Calculated properties

Task: estimate the a collision-limit estimate on r2SCAN-D4//PBE0-D3(BJ) result for the gas-phase reaction HfH3 → HfH2 + H (remark: not checked against measurements).
Answer: log10 of an upper bound on the high-pressure rate constant in s⁻¹ (200 °C) -18.8, log10 of an upper bound on the high-pressure rate constant in s⁻¹ (300 °C) -12.8 and log10 of an upper bound on the high-pressure rate constant in s⁻¹ (400 °C) -8.5

Task: estimate the DFT (r2SCAN) result for vacancy-compensated Sr-doped Pca2₁ HfO2, Sr on 6.25% of cation sites and vacancies on 3.12% of O sites ((001) film at 0% biaxial strain, one quasi-random Hf30Sr2O62 cell) (remark: not checked against measurements).
Answer: mean static permittivity (at fixed strain) 22.0, static permittivity normal to the film (at fixed strain) 23.2, mean optical permittivity 4.60, static permittivity along the long axis a (at fixed strain) 20.3, static permittivity along b (at fixed strain) 22.4 and static permittivity along the polar axis c (at fixed strain) 23.2

Q: What does r2SCAN + Boltzmann transport give for LiIrIn2 [Fm-3m, #225] (remark: this method missed its lab check)?
A: The phonon-limited resistivity at 295 K is 8.98 μΩ cm, the phonon-limited resistivity at 373 K is 11.5 μΩ cm and the phonon-limited resistivity at 673 K is 20.9 μΩ cm.

Task: estimate the HSE06 on r2SCAN geometries result for tantalum interstitial at the Lomer edge dislocation in Si (silicon) [Fd-3m, #227] (Burgers vector 1/2⟨110⟩, line along ⟨110⟩, glide plane (001), core structure: 5/7 ring, one defect per 15.4 Å of line) (remark: not checked against measurements; the crystal between the cell's cores is strongly sheared).
Answer: most stable charge state (at the core, Fermi level at mid-gap) -1 e, most stable charge state (in the bulk, Fermi level at mid-gap) 0.00 e, transition level above the bulk valence band (+1/0, at the core) 0.32 eV, transition level above the bulk valence band (0/-1, at the core) 0.43 eV, transition level above the bulk valence band (+2/+1, in the bulk) 0.38 eV and transition level above the bulk valence band (+1/0, in the bulk) 0.55 eV

Task: estimate the HSE06+rVV10 on r2SCAN+rVV10 geometries result for Sc single atom on freestanding graphene with a V6 hole (one C6 ring removed) edged by 6 substitutional O atoms (remark: the same calculation in r2SCAN+rVV10 missed its lab check).
Answer: binding energy (at its deepest site, against the free atom, positive if bound) 1.61 eV and energy relative to an adatom on the pristine sheet (at its deepest site) -0.41 eV

Task: estimate the DFT (r2SCAN) result for an O atom (bonded to 1 In, 2 Ga and 1 Zn; 3.65 Å from the defect) at interstitial H (charge -1; as a hydroxyl; nearest metals Ga at 2.4 Å, Ga at 2.7 Å, In at 2.7 Å, Ga at 2.8 Å and Ga at 3.1 Å) in amorphous In-Ga-Zn-O (In:Ga:Zn = 2:1:1) (remark: not checked against measurements; a learned potential made the glass; the structure isn't a minimum in HSE06; it may ionize in a larger cell; metals trap two of the electrons, and in HSE06 such forms are almost never as stable as charge +1; without the cell's charged background, about 0.2 eV higher per unit of positive charge; with the core hole its sign may differ).
Answer: initial-state O 1s binding-energy shift (relative to its element's mean in the defect-free film) 0.82 eV and initial-state O 1s binding-energy shift (relative to the same atom without the defect) 0.07 eV

Q: What does r2SCAN+rVV10 give for a coherent epitaxial Co film on Ni(111) (1 monolayer)?
A: The work function is 5.27 eV, the shortest distance from the first layer to substrate Ni is 2.42 Å, the Bader charge per atom of the first layer is 0.04 e, the magnitude of the top layer's Hirshfeld spin moment per atom is 1.88 μB and the top layer's d-band centre relative to the Fermi level is -1.91 eV.

Task: estimate the HSE06 on r2SCAN geometries result for a Zn atom (bonded to 4 O; 3.55 Å from the defect) at an O vacancy (charge +2; the missing O was bonded to 1 In and 2 Ga; nearest metals In at 2.3 Å, Ga at 2.5 Å, Zn at 2.9 Å, Ga at 3.1 Å and Ga at 3.5 Å) in InGaZnO4 in a low-density amorphous state at 5.53 g/cm³ (remark: such values missed their lab check; a learned potential made the glass).
Answer: quadrupole coupling C_Q of ⁶⁷Zn -12.4 MHz

Q: What does ωB97M-V/SMD//B3LYP-D4 give for the aqueous cleavage of the Si-C bond of SiF3-CH3 (a cluster model of a low-k organosilicate) by HF (2 further explicit waters, etchant at 1 mol/L, associative path) (remark: this method missed its lab check)?
A: The Gibbs energy barrier at 25 °C (largest rise from the reactants or any minimum reached first) is 142.6 kJ/mol, the log10 of the Eyring rate per bond in s⁻¹ (25 °C, 1 mol/L of etchant) is -12.2 and the log10 of the second-order Eyring rate constant per bond in L mol⁻¹ s⁻¹ (25 °C, dilute limit) is -12.2.

Task: estimate the r2SCAN+rVV10//rev-vdW-DF2 result for the C2H4(a) → 2 CH2(a) step on a tetragonal WSi2(112) slab with Si termination (remark: not checked against measurements; the surface itself rearranges).
Answer: reaction energy (each species adsorbed separately) 0.01 eV

Q: What does rev-vdW-DF2 give for a single Ru_Al defect in the first atomic layer of CoAl(110) (Al/Co termination) (remark: magnetic, but relaxed without spin)?
A: The height of Ru above the clean surface's top atoms is -0.10 Å, the displacement of Ru from the lattice site is 0.10 Å, the distance from Ru to the nearest Co is 2.44 Å, the distance from Ru to the nearest Al is 2.79 Å, the Bader charge of Ru is -0.46 e and the largest displacement of a host atom is 0.07 Å.

Task: estimate the optB88-vdW//rev-vdW-DF2 result for the elementary step MoO(CH3)Cl2* + * → MoO(CH3)Cl* + Cl* on Mo(110) (remark: the same calculation in rev-vdW-DF2 missed its lab check; a bond is so stretched that an adsorbate may be little more than its pieces).
Answer: activation barrier from the adsorbed reactant 0.12 eV

Q: What does r2SCAN+rVV10 give for GaN in the NaCl (B1) structure containing 4.17% calcium and 4.17% zirconium on the metal sites (stress-free, one quasi-random Ga44Ca2Zr2N48 cell)?
A: The effective coordination number of N is 5.8 and the mean bond length of N is 2.121 Å.

Task: estimate the r2SCAN-D4//ωB97X-D3(BJ) result for gas-phase negative ion formation via e⁻ + AlHFCl → AlHF⁻ + Cl (remark: not checked against measurements).
Answer: thermochemical threshold energy at 0 K 3.87 eV

Q: What does DFT (r2SCAN) give for the Al adatom on Al/Mo-terminated A15 Mo3Al(100) (ideal cut, lowest-energy termination) (remark: not checked against measurements; may include the magnetism of the slab's underside; uses lower magnetic states in which it wasn't relaxed; this ideal face wouldn't be stable in equilibrium)?
A: The Vineyard attempt frequency (along the slower of two perpendicular surface axes) is 34 THz and the magnitude of the saddle's imaginary frequency (along the slower of two perpendicular surface axes) is 1.9 THz.

Q: What does PBEsol on r2SCAN+rVV10 geometries give for a shorted MIM capacitor with a wurtzite Al0.67Sc0.33N(0001) dielectric and Al(111) electrodes (8 cation planes thick, ordered alloy with zigzag chains of the rarer cation, fcc Al strained to fit the film, abrupt single-domain model, with 2/3 N added for each outermost cation at its top interface, polarized away from the top interface) (remark: the same calculation in HSE06 missed its lab check; an electrode reconstructed)?
A: The electron barrier (interface that the polarization points away from) is 0.72 eV, the electron barrier (interface that the polarization points toward) is 0.78 eV, the hole barrier (interface that the polarization points away from) is 2.08 eV and the hole barrier (interface that the polarization points toward) is 2.02 eV.

Q: What does RPBE//rev-vdW-DF2 give for SiCl2N(CH3)2 adsorbate on TaSi2(10-12), Si-terminated (remark: the same calculation in rev-vdW-DF2 missed its lab check)?
A: The formation energy (against CH4(g), NH3(g), SiH4(g), HCl(g) and H2(g)) is 0.11 eV.

Q: What does B2GP-PLYP-D3(BJ)//ωB97X-D3(BJ) give for gas-phase negative ion formation via e⁻ + PF2Br → PF2⁻ + Br (remark: not checked against measurements)?
A: The thermochemical threshold energy at 0 K is 2.24 eV.

Task: estimate the r2SCAN on HSE06 geometries result for Y on Hf's site in monoclinic HfO2 [P21/c] (charge 0, spin 1/2, about C1 symmetry, nucleus: O with 2 Hf at 2.14 to 2.16 Å and 1 Y at 2.37 Å, with the most spin) (remark: a lower, rearranged state exists; in a test radical the isotropic part was over 25% off the all-electron value).
Answer: isotropic ¹⁷O hyperfine coupling a -75.9 MHz and axial ¹⁷O hyperfine coupling b (A∥ = a + 2b) -96.8 MHz

Task: estimate the r2SCAN+rVV10 result for the etch step *OH + *OH → *O + H2O(g) (H2O forming from OH and a neighbouring OH; once the site has reacted with 2 HCl) on bare α-Al2O3(0001) (1.37 nm² cell).
Answer: Bader charge of the reacting H atom at the transition state 0.66 e

Q: What does DFT-PBEsol give for rutile-type TiO2 with 2 In and 1 W substituted on the Ti sublattice per 8-formula-unit cell (lowest arrangement found, stress-free, space group Imm2, the ideal rutile cell's axes a ≤ b) (remark: not checked against measurements; the cell is polar, so this may be a frozen ferroelectric's response; undoped rutile TiO2 comes out much too soft; includes local shifts around the defects)?
A: The ionic polarization from formal charges is 13.9 μC/cm².

Task: estimate the rev-vdW-DF2 result for the reaction Ta(NH)I4* → TaI4* + NH* on N-terminated ε-TaN(10-11) (remark: this method puts whole depositions too far uphill).
Answer: reaction energy (each species adsorbed separately) -0.16 eV

Q: What does r2SCAN + harmonic transition-state theory give for a-Al2O3/a-InGa3Zn2O8 interface with a nearby oxygen vacancy (0.3 Å into the amorphous InGa3Zn2O8 from interface 1, total charge 0, reaction: the O vacancy + H2 → 2 H on its cations) (remark: one path at one site in one model; the products have a lower arrangement; only H's modes are counted; no tunnelling; not checked against measurements)?
A: The kinetic isotope effect on the reverse rate, hydrogen over deuterium (at 125 °C) is 2.5 and the kinetic isotope effect on the reverse rate, hydrogen over deuterium (at 400 °C) is 1.9.

Q: What does PBE0-D3(BJ) give for the gas-phase reaction AsH2(NMe2) → AsH3 + MeN=CH2 (remark: not checked against measurements)?
A: The activation enthalpy at 298 K (one step) is 324.2 kJ/mol and the activation entropy at 298 K and 1 bar (one step) is -4 J/(mol K).

Q: What does ωB97M-V/SMD//B3LYP-D4 give for the first transition state in the aqueous cleavage of the Si-O bond of Si(OH)2-O in the ring Si(OH)2O(SiH2O)2 (a cluster model of strained SiO2) by HF (3 further explicit waters, etchant at 1 mol/L, associative path; at this point: Si-F forms and 2 H transfers)?
A: The Si-O Wiberg bond order (bond to the leaving group) is 0.63, the intrinsic atomic orbital charge on the central Si is 1.90 e, the intrinsic atomic orbital charge on the leaving O is -1.03 e and the Si-F Wiberg bond order (forming bond) is 0.24.

Q: What does transition-state theory on optB88-vdW//r2SCAN+rVV10 give for the reaction Ru(EtCp)2 → C14H17Ru* + H* (by C-H scission, and then H2O leaves to the gas; Ru(EtCp)2 = bis(ethylcyclopentadienyl)ruthenium) at a full inhibitor layer of acetic acid (bound by AcOH + OH* → C2H3O2* + H2O; 5.7 per nm²), less one molecule per cell, on wurtzite CoO(0001) with 5.7 bridging OH per nm² (a model of cobalt's native oxide) (1.40 nm² cell, gas at 10 Pa) (remark: not checked against measurements; this method nearly closes the oxide's gap; with estimated vibrations)?
A: The Arrhenius activation energy of the reaction from the adsorbed state (250 °C) is 1.52 eV, the log10 of the rate constant of the reaction from the adsorbed state in s⁻¹ (250 °C) is -1.9, the log10 of the reverse rate constant in s⁻¹ (250 °C) is 12.0, the Arrhenius activation energy of desorption of the gaseous product (250 °C) is 1.09 eV, the log10 of the rate constant of desorption of the gaseous product in s⁻¹ (250 °C) is 6.6 and the log10 of the reaction probability per collision (250 °C) is -17.0.

Q: What does DFT (LDA) give for Sn-doped m-ZrO2 (P21/c), 3.12 cat% Sn (stress-free, one quasi-random Zr31SnO64 cell)?
A: The mean static permittivity (at fixed strain) is 19.4, the lowest principal static permittivity (at fixed strain) is 15.9, the middle principal static permittivity (at fixed strain) is 20.2 and the highest principal static permittivity (at fixed strain) is 22.1.

Task: estimate the ωB97X-D3(BJ) result for gaseous GeO (name: germanium monoxide).
Answer: zero-point energy 0.065 eV and harmonic wavenumber 1053 cm-1

Task: estimate the r2SCAN ΔSCF on r2SCAN+rVV10 geometries result for a surface Ru atom (bonded to 6 Al and 4 Ru, and to C of the adsorbate; 0.1 Å above the adsorbate-free surface's top heavy atom; one of 2 alike) beside reacted Co(CO)3(NO) (split into C2CoNO3 (on Al and Ru) and CO (on Ru)) on pristine RuAl (110) facet (coverage 1.00 per nm²) (remark: its lab check passed, but had no case like this; its calibration, in a metal, may not carry over; other products may be lower).
Answer: core-level Ru 3d5/2 binding energy (from the Fermi level, calibrated to one measured line) 279.05 eV

Q: What does RPBE give for a near-interface Ga dangling bond with three N back-bonds at SiO2 on both polar faces of GaN (0.7 Å into the GaN from interface 1, the Ga face, (0001), of GaN against SiO2, total charge 0, reaction: Ga• + H2O → Ga-OH + H) (remark: one path at one site in one model; the released atom ends up bonded, not free; the end is hardly a minimum; the end differs between HSE06 and r2SCAN; not checked against measurements)?
A: The reaction energy (final less initial state) is 1.58 eV.

Q: What does DFT (LDA) give for perovskite BaZrO3 ((001) film at +2% biaxial strain, space group Fmmm, pseudocubic axes a ≤ b) (remark: not checked against measurements; its symmetry isn't settled)?
A: The lattice constant a is 4.229 Å, the lattice constant b is 4.229 Å, the lattice constant c is 4.097 Å, the volume per formula unit is 73.26 Å³ and the mean bond angle at the anions that join octahedra is 171.8 degrees.

Q: What does r2SCAN+rVV10 give for a free-standing (10-10) film of 6 cation layers cut from wurtzite (P63mc) ZnO (at -2% biaxial strain, bare) (remark: not checked against measurements)?
A: The mean bond length in cation layer 1 (counted from the surface, mean of both faces) is 1.917 Å, the mean bond length in cation layer 2 (counted from the surface, mean of both faces) is 1.960 Å and the mean bond length in cation layer 3 (counted from the surface, mean of both faces) is 1.960 Å.